PET-OMAD-S (machine-learned potential) run on InAuSb (space group #156) finished: E_form = -0.05 eV/atom
GGA-PBEsol run on Ir5Hf3 (space group #55) finished: E_form = -0.83 eV/atom
DFT-LDA run on bixbyite yttrium oxide (remark: doubtful: it includes the strain energy of another functional's geometry) finished: E_form = -4.00 eV/atom [lab value: formation enthalpy -455.4 kcal/mol (cubic, 298 K)]
MACE-MPA-0 (machine-learned potential) run on CdZn3Hg2Mg2S8 (space group #6) finished: E_form = -0.75 eV/atom
PET-MAD-S 1.6 (machine-learned potential) run on In2AuPd8 (space group #12) finished: E_form = -0.35 eV/atom
WC run on Cu2Ni2Ru (space group #166) (remark: doubtful: it includes the strain energy of another functional's geometry) finished: E_form = 0.09 eV/atom
r2SCAN+SOC run on Nb6CP2 (space group #12) (remark: doubtful: it includes the strain energy of another functional's geometry) finished: E_form = -0.82 eV/atom
rVV10 run on Cu2MoCl6 (space group R3), sheet, 1 layer finished: E_form = -0.79 eV/atom
GGA-PBEsol run on trivanadium tetrasulfide (space group #12) (remark: not the ground state) finished: E_form = -1.12 eV/atom
TM run on LaSrGe4 (space group #119) (remark: doubtful: it includes the strain energy of another functional's geometry) finished: E_form = -0.67 eV/atom
GGA-PBEsol run on Cd2CaSbBr3 (space group #123) finished: E_form = -0.97 eV/atom
GGA-PBEsol run on Zr3GeO8 (space group #215) finished: E_form = -3.09 eV/atom
r2SCAN meta-GGA run on Y2PTe (space group #160) finished: E_form = -1.78 eV/atom
r2SCAN meta-GGA run on GaIn5N3PAs2 (space group #8) finished: E_form = -0.10 eV/atom
PET-OMAD-S (machine-learned potential) run on Ga4V2Sc (space group #139) finished: E_form = -0.47 eV/atom
r2SCAN meta-GGA run on InZnBa3Ge2 (space group #15) finished: E_form = -0.60 eV/atom
HSE06 hybrid DFT run on Al2Si2S5O (space group #8) finished: E_form = -1.12 eV/atom
BEEF-vdW run on Sr6S5Se (space group C2/m) (remark: doubtful: it includes the strain energy of another functional's geometry) finished: E_form = -2.26 eV/atom
optB88-vdW run on Pb2CdTe3 (space group P-3m1) (remark: doubtful: it includes the strain energy of another functional's geometry) finished: E_form = -0.38 eV/atom
HSE06 hybrid DFT run on Ca2Zn7In (space group P-4m2) finished: E_form = -0.21 eV/atom
BEEF-vdW run on Y6Ga6SeS2 (space group C2/m) (remark: doubtful: it includes the strain energy of another functional's geometry) finished: E_form = -1.18 eV/atom
HSE06 hybrid DFT run on Ga3CdZn2V (space group #12) finished: E_form = -0.05 eV/atom
r2SCAN meta-GGA run on HgLi2Br4 (space group #82) finished: E_form = -1.32 eV/atom
MACE-MPA-0 (machine-learned potential) run on Co5Nb (space group #65) finished: E_form = -0.05 eV/atom